Simulation summary

[GGA-PBEsol] ZrBa₂Li₂S₅ (C2/m): lowest optical phonon at the zone centre (negative if imaginary) = 46.66 cm⁻¹
[GGA-PBEsol] Au₂Mg₄Ca (P4₂/mnm): lowest optical phonon at the zone centre (negative if imaginary) = 35.04 cm⁻¹
[PET-OMAD-S (machine-learned potential)] Cu₅HfSc₄ (P4/mmm): lowest optical phonon at the zone centre (negative if imaginary) = 51.19 cm⁻¹
[GGA-PBEsol] Ba2AuN (R3m): lowest optical phonon at the zone centre (negative if imaginary) = 54.12 cm⁻¹
[GGA-PBEsol] Ni₂CoMo (I4/mmm): lowest optical phonon at the zone centre (negative if imaginary) = 177.1 cm⁻¹
[PET-OMat-S (machine-learned potential)] Sn₂Ag₄Ba₃ (C2/m): lowest optical phonon at the zone centre (negative if imaginary) = 29.57 cm⁻¹
[GGA-PBEsol] CuFe₂Hf₃ (P4/mmm): lowest optical phonon at the zone centre (negative if imaginary) = 57.72 cm⁻¹
[PET-OMat-S (machine-learned potential)] NbHfCS (P6̄m2): lowest optical phonon at the zone centre (negative if imaginary) = 78.59 cm⁻¹
[rVV10] InYSe₃ (R3m): lowest optical phonon at the zone centre (negative if imaginary) = 29.42 cm⁻¹
[PET-OMat-S (machine-learned potential)] CdPb₂SeTe₂ (C2/m): lowest optical phonon at the zone centre (negative if imaginary) = -35.99 cm⁻¹
[SevenNet-0 (machine-learned potential)] RuSrP (P4/nmm): lowest optical phonon at the zone centre (negative if imaginary) = 54.24 cm⁻¹
[SevenNet-0 (machine-learned potential)] Sr₂Ba₅ (R3̄m): lowest optical phonon at the zone centre (negative if imaginary) = 34.92 cm⁻¹
[PET-OMAD-S (machine-learned potential)] Zn6S5Te (C2): lowest optical phonon at the zone centre (negative if imaginary) = 69.92 cm⁻¹
[PET-OMAD-S (machine-learned potential)] NbZrSi (Pnma): lowest optical phonon at the zone centre (negative if imaginary) = 105.3 cm⁻¹
[GGA-PBEsol] AlAg₆ (R3̄): lowest optical phonon at the zone centre (negative if imaginary) = 81.38 cm⁻¹
[EAM (force field)] Cu₃PtCo₃ (R3m): lowest optical phonon at the zone centre (negative if imaginary) = 40.45 cm⁻¹
[SevenNet-l3i5 (machine-learned potential)] Hf6NO (R-3): lowest optical phonon at the zone centre (negative if imaginary) = 58.80 cm⁻¹
[GGA-PBEsol] Al₃Co₄Fe (P4/mmm): lowest optical phonon at the zone centre (negative if imaginary) = 126.0 cm⁻¹
[GGA-PBEsol] Cu₆Au₅Mn (Immm): lowest optical phonon at the zone centre (negative if imaginary) = 70.29 cm⁻¹
[EAM (force field)] Al₆Ta (I4/mmm) (remark: doubtful: it relaxed to a cell whose proportions differ from the given one's by over 8%): lowest optical phonon at the zone centre (negative if imaginary) = 42.23 cm⁻¹
[GGA-PBEsol] Al₃Ga₂N₅ (C2/m): lowest optical phonon at the zone centre (negative if imaginary) = 202.1 cm⁻¹
[PET-OMAD-S (machine-learned potential)] Pt₂BaAsSb (P2₁/m): lowest optical phonon at the zone centre (negative if imaginary) = 41.38 cm⁻¹
[PET-MAD-S 1.6 (machine-learned potential)] Ca2Ir2Al3 (C2/m): lowest optical phonon at the zone centre (negative if imaginary) = 82.93 cm⁻¹
[PET-OMAD-S (machine-learned potential)] HfZr3N4 (P4/mmm): lowest optical phonon at the zone centre (negative if imaginary) = 114.6 cm⁻¹